Calculated properties

Within r2SCAN+rVV10, Cu1 O3 S1 (C2/m) is found to have a hole mass (at 4° from a) of 1.4 m_e, a hole mass (along b) of 3.4 m_e and a hole mass (at 4° from the normal to the ab plane) of 28 m_e.

Within r2SCAN+rVV10, Br1 Rh1 Te2 (C2/m) is found to have a hole mass (at 14° from the normal to the bc plane) of 0.37 m_e, a hole mass (at 14° from c) of 0.53 m_e and a hole mass (along b) of 0.64 m_e.

K3Ni2Cl7 (I4/mmm) was studied in r2SCAN+U, where its hole mass (in the ab plane) equals 4.2 m_e and its hole mass (along c) equals 8.8 m_e.

LaGdCl3 (C2/m) was studied in r2SCAN+rVV10, where its hole mass (along b) equals 2.4 m_e, its hole mass (at 4° from a) equals 5.5 m_e and its hole mass (at 4° from the normal to the ab plane) equals 22 m_e.

Within r2SCAN meta-GGA, KYP4O12 (C2/c) is found to have a hole mass (at 3° from c) of 3.3 m_e and a hole mass (at 3° from the normal to the bc plane) of 33 m_e.

Within r2SCAN meta-GGA, strontium palladium sulfide (SrPd2S3) (P41212) is found to have a hole mass (in the ab plane) of 1.6 m_e and a hole mass (along c) of 1.2 m_e.

Within r2SCAN+rVV10, Br2 Hf1 I4 Rb2 (I4/mmm) is found to have a hole mass (in the ab plane) of 0.62 m_e and a hole mass (along c) of 23 m_e.

scandium americium tantalum oxide (ScAm2TaO7) (Imma) was studied in r2SCAN meta-GGA, where its hole mass (along b) equals 1.1 m_e, its hole mass (along c) equals 2.8 m_e and its hole mass (along a) equals 4.1 m_e.